Simulation summary

## α-cristobalite SiO2(101) with 4.9 F per nm², recoil ejection of F from the surface, kick 50° from the outward normal at a random open azimuth to the F atom, which has 1 F-Si bond to the surface and is outermost, 1.63 nm² cell at 0 K, one trajectory after a recoil of 8.901 eV
r²SCAN molecular dynamics results
atomic-sphere-projected spin magnetic moment of the fluorine at 10.42 fs into the trajectory: 0.00 μ_B
atomic-sphere-projected spin magnetic moment of the fluorine at 26.93 fs into the trajectory: 0.51 μ_B
atomic-sphere-projected spin magnetic moment of the fluorine at 54.54 fs into the trajectory: 0.62 μ_B
atomic-sphere-projected spin magnetic moment of the fluorine at 78.94 fs into the trajectory: 0.65 μ_B
atomic-sphere-projected spin magnetic moment of the fluorine at 106.19 fs into the trajectory: 0.72 μ_B